According to r2SCAN+rVV10, BaAg₂SnSeS₃ (P1, No. 1) has an elastic constant (C11) of 62.6 GPa, an elastic constant (C12) of 31.4 GPa, an elastic constant (C13) of 32.6 GPa, an elastic constant (C22) of 57.7 GPa, an elastic constant (C23) of 32.2 GPa and an elastic constant (C33) of 78.4 GPa.